Computed values

With r²SCAN, we obtain for an H that isn't a hydroxyl's at an O vacancy holding one H (charge 0; with one electron trapped on metals) in non-crystalline Ga-Zn oxide of metal composition Ga:Zn = 1:1 (remark: not checked against measurements; a learned potential made the glass; such forms are almost never the stable ones; some sites may ionize in a larger cell; some sites aren't minima in HSE06) an isotropic ¹H hyperfine coupling (mean over the 12 sites where it's bonded to 1 Ga and 1 Zn) of 71 MHz and an isotropic ¹H hyperfine coupling (mean over the 9 sites where it's bonded to 2 Zn) of 59 MHz.